Calculated properties

crystal, space group, theory, density of states within about 0.2 eV of the Fermi energy [states/eV per atom]
HfRuC, "P-62m, no. 189", PBE, 0.481